First-principles data

At the PET-MAD-S 1.6 (machine-learned potential) level, CaMgF4 [P4/mmm] shows a formation energy referenced to the Fm-3m phases of CaF2 and MgF2 of 44.73 meV per atom.